Computed values

an unsupported (211) nanosheet comprising 5 cationic layers of antipolar Pbca-HfO2 (planes indexed using lattice constants 10.0, 5.2, 5.0 Å, after adsorption of 8 H2O on each face of the 89 Å² cell) was studied in PBEsol on r²SCAN+rVV10 geometries (remark: not checked against measurements), where its energy with respect to the bulk monoclinic (P21/c) phase and isolated H2O at 0 K equals -64.3 meV per cation and its bulk energy of the parent phase with respect to monoclinic P21/c bulk equals 42.3 meV per cation.

Within r²SCAN+rVV10, a t-ZrO2 (100) slab in vacuum (P42/nmc, 8 cation layers) (planes indexed using lattice constants 3.6, 3.6, 5.2 Å, after adsorption of 3 H2O on each face of the 37 Å² cell) (remark: not checked against measurements) is found to have an energy with respect to the bulk monoclinic (P21/c) phase and isolated H2O at 0 K of 27.4 meV per cation and a bulk energy of the parent phase with respect to monoclinic P21/c bulk of 60.9 meV per cation.

a freestanding (111)-oriented nonpolar Pbcn Hf0.5Zr0.5O2 thin film with a thickness of 5 cation layers (4.9 x 5.7 x 5.2 Å reference cell for hkl, interleaved Hf and Zr planes, top and bottom surfaces each with 2 H2O adsorbed per 48 Å² cell) was studied in one-shot HSE06 on r²SCAN+rVV10 orbitals and geometries (remark: not checked against measurements), where its energy with respect to the bulk monoclinic (P21/c) phase and isolated H2O at 0 K equals 154.1 meV per cation and its bulk energy of the parent phase with respect to monoclinic P21/c bulk equals 82.2 meV per cation.